Calculated properties

With SevenNet-l3i5+D3(BJ) (machine-learned potential), we obtain for Mg2SiGeN4 (Pc) a formation energy of -1.03 eV per atom. With RPBE, we obtain for InGaO3 (Cm) (remark: doubtful: it includes the strain energy of another functional's geometry) a formation energy of -1.41 eV per atom. Calculations on W3Ti5Si6Ge2 (Pmm2) with PET-OMAD-S (machine-learned potential) yield a formation energy of -0.37 eV per atom. Calculations on Bi2Sb2Se3Te3 (Pm) with DFT (LDA) (remark: doubtful: it includes the strain energy of another functional's geometry) yield a formation energy of -0.22 eV per atom. Calculations on Ta5VC6 (C2/m) with DFT-PBEsol (remark: doubtful: it includes the strain energy of another functional's geometry) yield a formation energy of -0.62 eV per atom. Calculations on InAlCTe (R3m) with PET-MAD-S 1.6 (machine-learned potential) yield a formation energy of 0.11 eV per atom. Calculations on Ta4NbVN6 (P-6) with DFT-r2SCAN yield a formation energy of -1.32 eV per atom. Calculations on beta-NaFeO2-type magnesium silicon nitride with DFT-r2SCAN (remark: doubtful: it includes the strain energy of another functional's geometry) yield a formation energy of -1.37 eV per atom. Calculations on Y3LuO6 (Cm) with DFT-r2SCAN yield a formation energy of -3.82 eV per atom. Calculations on VTiSi4 (C2/m) with DFT-r2SCAN yield a formation energy of -0.40 eV per atom. With MACE-MPA-0 (machine-learned potential), we obtain for K2SnTe3 (Cmce) a formation energy of -0.72 eV per atom. With DFT-PBEsol, we obtain for PtAgCu2 (Pmm2) a formation energy of 0.00 eV per atom.